Simulation summary

a-InGaZnO4 at a low density of 4.75 g/cm³, O atom (bonded to 1 Ga and 3 Zn; 3.88 Å from the defect) at an O vacancy (charge +2; the missing O was bonded to 1 In, 1 Ga and 1 Zn; nearest metals Zn at 1.9 Å, In at 2.2 Å, Ga at 2.5 Å, Ga at 3.2 Å and Ga at 3.3 Å) by HSE06 on r²SCAN geometries (remark: such values missed their lab check; a learned potential made the glass) => ¹⁷O quadrupole coupling C_Q (eQV_zz/h) 2.30 MHz